DFT results

Task: estimate the r²SCAN+rVV10 result for NaAg<sub>2</sub>InCl<sub>6</sub> (sodium silver indium chloride) (space group R3).
Answer: mean electron mass 0.43 m_e

Task: estimate the r²SCAN+rVV10 result for RbSrBiCl<sub>6</sub> (rubidium strontium bismuth chloride) (space group P-31c).
Answer: mean electron mass 6.00 m_e

Task: estimate the DFT (r2SCAN) result for Er3BeCrS7 (space group P63).
Answer: mean electron mass 3.10 m_e

Task: estimate the DFT (r2SCAN) result for calcium diamide (space group P2<sub>1</sub>/c).
Answer: mean electron mass 0.48 m_e

Q: What does r²SCAN+rVV10 give for Br<sub>3</sub>Ca<sub>3</sub>P (space group P2<sub>1</sub>/m)?
A: The mean electron mass is 0.55 m_e.

Task: estimate the r²SCAN+rVV10 result for Cs2CeSnSe4 (space group P2/m).
Answer: mean electron mass 17.00 m_e

Q: What does DFT (r2SCAN) give for gadolinium molybdate (space group Pba2)?
A: The mean electron mass is 3.20 m_e.

Task: estimate the r²SCAN+U result for BiNi<sub>2</sub>InO<sub>6</sub> (bismuth nickel indium oxide) (space group R3).
Answer: mean electron mass 0.32 m_e

Task: estimate the r²SCAN+rVV10 result for ordered RaTe<sub>0.5</sub>Se<sub>0.5</sub> (space group R-3m).
Answer: mean electron mass 0.42 m_e

Task: estimate the r²SCAN+rVV10 result for CsAgSe (cesium silver selenide) (space group Cmcm).
Answer: mean electron mass 0.52 m_e

Q: What does r²SCAN+rVV10 give for ordered AgAlTe<sub>1.5</sub>Se<sub>0.5</sub> (space group C2)?
A: The mean electron mass is 0.16 m_e.

Q: What does DFT (r2SCAN) give for CrGe<sub>2</sub>La<sub>6</sub>S<sub>14</sub> (space group P1)?
A: The mean electron mass is 2.90 m_e.